Simulation summary

| Crystal | Case | Functional | Remark | Result |
|---|---|---|---|---|
| amorphous HfO2 surface at a coverage of 6.7 OH per nm² | surface Hf atom (bonded to 6 O, and to S of the adsorbate; 3.3 Å below the adsorbate-free surface's top heavy atom) beside intact adsorbed EtSH, surface coverage 0.84 nm⁻² | r²SCAN+rVV10 | one small patch, and a learned potential made the glass | smallest bond length d(Hf–O) 1.99 angstrom; largest bonded Hf–O distance 2.26 angstrom; surface–adsorbate Hf–S bond length 2.97 angstrom |
| (101) surface of α-cristobalite SiO2 with a single-silanol density of 4.9 nm⁻² | Hf atom (bonded to 4 O, and to 2 O of the surface) of intact adsorbed Hf(OMe)4, surface coverage 0.61 nm⁻² | r²SCAN+rVV10 | - | smallest bond length d(Hf–O) 1.91 angstrom; largest bonded Hf–O distance 2.06 angstrom; shortest Hf–O bond length to the surface 2.37 angstrom; maximum Hf–O bond distance to the substrate 2.46 angstrom; height relative to the topmost heavy atom of the surface before adsorption 1.6 angstrom |